Calculated properties

PET-MAD run on Zr3O3N2 (P-1), temperature: 1200 finished: max(αa, αb, αc) − min(αa, αb, αc) for 300–1200 K (MD, universal ML potential) = 5.5 ppm/K